PBEsol on HSE06 geometries gives an aluminum–manganese defect pair (Al(Ga)–Mn(Ga)) in GaN (charge +1, spin 3/2, about C1 symmetry, nucleus: Ga with 4 N at 1.93 to 2.00 Å, 3.19 Å from the atom with the most spin) (remark: the isotropic part lacks core polarization) an isotropic hyperfine parameter a(⁶⁹Ga) of 27.2 MHz and an axial hyperfine coupling constant b of ⁶⁹Ga (with A∥ = a + 2b) of 2.04 MHz.